Q: What does PBE give for PdNi$_5$Sn$_2$ (Pmm2) (+4.5% shear deformation between [100] and [010])?
A: The density of states N(E) averaged over approximately E$_F$ ± 0.2 eV is 0.654 states/eV per atom, the strain-induced change in total energy is 5.314 meV per atom and the shear stress τ is 2.741 GPa.

Q: What does MACE-MPA-0 (machine-learned potential) give for ordered Si$_{0.625}$Ge$_{0.375}$ (P$\bar{4}$3m) (+2.4% biaxial strain parallel to (111))?
A: The strain-induced change in total energy is 12.35 meV per atom and the mean in-plane normal stress in the tension-positive convention is 3.682 GPa.

Task: estimate the PBE result for Ho$_2$Sc$_2$Co$_7$Si$_2$ (Pbam).
Answer: unit-cell edge length a 6.671 angstrom, unit-cell edge length b 14.07 angstrom and c lattice constant 4.081 angstrom

Task: estimate the revPBE result for CeZr$_3$ (Pm$\bar{3}$m).
Answer: theoretical band gap 0.00 eV

Task: estimate the PBE result for cubic Sr$_2$ZnMoO$_6$ (+2.25% biaxial strain in (110), no Poisson relaxation).
Answer: theoretical minimum direct band gap 2.305 eV

Task: estimate the PBEsol result for a sheet of Mo2S3Se.
Answer: theoretical minimum direct band gap 1.727 eV

Q: What does LDA give for CdSnSeTe (R3m) (remark: doubtful: it includes the strain energy of another functional's geometry)?
A: The formation energy per atom is -0.30 eV atom⁻¹.

Task: estimate the PET-MAD-S 1.6 (machine-learned potential) result for Cs$_2$HgO$_2$ (I4/mmm) (-1% biaxial strain parallel to (001)).
Answer: strain-induced change in total energy 0.564 meV per atom and mean in-plane normal stress in the tension-positive convention -0.318 GPa

Q: What does PBEsol give for ordered Ga$_{0.75}$Al$_{0.25}$Sb (Cm) (+2.4% biaxial strain parallel to (001))?
A: The d$_{max}$ from Sb to its first coordination shell is 2.707 angstrom and the ε$_⊥$ (normal to the (001) plane) is -1.775 %.

Q: What does PBE0 give for WSTe (P$\bar{6}$m2) (under 3 GPa pressure) (remark: doubtful: the step to a band edge, which was taken from another method's bands, may not hold here)?
A: The theoretical band gap is 1.06 eV.

Q: What does rev-vdW-DF2 give for Pt$_3$SeS$_5$ (P3m1) (+1.5% biaxial strain parallel to (0001))?
A: The unit-cell edge length a is 3.670 angstrom, the c lattice constant is 14.32 angstrom, the density is 8.197 g/cm^3, the average nearest-neighbor distance is 2.436 angstrom, the shortest bond length from Pt to its first coordination sphere is 2.424 angstrom and the d$_{max}$ from Pt to its first coordination shell is 2.502 angstrom.

Task: estimate the PET-OMAD-S (machine-learned potential) result for beta-germanium nitride (P6$_3$/m).
Answer: average volume per atom 12.4 A^3/atom